First-principles data

1. In$_{5}$Au$_{2}$Ba in C2/m: r2SCAN distance between the nearest gold and indium atoms 2.76 Å, distance between the nearest barium and gold atoms 3.58 Å
2. palmierite-type Nb$_{2}$Ba$_{3}$O$_{8}$ in R-3m: r2SCAN average QTAIM atomic volume of Ba 23.9 Å^3, average QTAIM atomic volume of Nb 11.3 Å^3, average QTAIM atomic volume of O 16.5 Å^3
3. RbNpPo2 in R-3m: HSE06 calculated direct band gap 1.63 eV
4. Mg3AuAl3Ge2 in P-62m: r2SCAN G-modulus 47.4 GPa, Young's modulus 120 GPa, Poisson ratio (ν) 0.26, D$_{calc}$ 5.11 g/cc, bulk modulus 83.2 GPa, universal elastic anisotropy index 0.25
5. monoclinic Sn₃TeSeS in P2₁/m: r²SCAN+rVV10 electron effective mass in a direction tilted 12 degrees from the c axis 0.18 mₑ, effective electron mass m*$_{e}$ (⊥ to that direction) 0.20 mₑ
6. caesium triiodide (CsI$_{3}$) in Pnma: r²SCAN+rVV10 energy separation between the two highest valence bands 0.00 eV
7. IrNi$_{3}$B$_{2}$ in C2/m: r2SCAN 450 nm reflectance 48 %, 550 nm reflectance 51 %, 633 nm reflectance 56 %, 650 nm reflectance 57 %
8. CrSc$_{2}$C$_{3}$ in Pbam: r2SCAN interband contribution to ε$_{2}$ at 0.5 eV 47, interband contribution to ε$_{2}$ at 0.75 eV 33, interband contribution to ε$_{2}$ at 1 eV 26, interband contribution to ε$_{2}$ at 1.25 eV 21, interband contribution to ε$_{2}$ at 1.5 eV 16, interband contribution to ε$_{2}$ at 2 eV 12